First-principles data

cubic lithium lutetium palladium germanide (LiLuPdGe) in F-43m by SevenNet-0 (machine-learned potential) -> formation enthalpy -0.74 eV/atom
tetragonal ordered Cr2Al0.5Ga0.5 in P4/mmm, (1+1) SL by DFT-r2SCAN (remark: doubtful) -> formation enthalpy -0.12 eV/atom